Computed values

crystal  symmetry  system  functional  result
MgIn2Te3  R3m  -  r2SCAN+rVV10  formation energy -0.53 eV/atom
Ag5Ga6O12  I-4  (105) surface  r²SCAN  surface energy 0.98 J/m2
MoCoB  Pnma  -  r²SCAN  density 9.12 g/cm³; energy above competing phases 4 meV/atom; cohesive energy 5.87 eV/atom; states at Fermi level 0.26 per eV per atom
ordered InSb0.125As0.875  F-43m  -  HSE06+D3  formation energy -0.25 eV/atom
CdZn2Sn3N6  Pna21  -  the study of doping limits (r2SCAN+rVV10, against HSE06's band edges)  n-type doping limit below the conduction-band bottom -1.48 eV; p-type doping limit above the valence-band top 1.45 eV
La3PdGa  Cmmm  -  r²SCAN  bulk modulus 52 GPa
ScZrFe2GeSi  Pmma  -  r²SCAN  shear modulus 68 GPa; Young's modulus 173 GPa
Li3Pd2H3  I4/mmm  -  r²SCAN  formation energy -0.43 eV/atom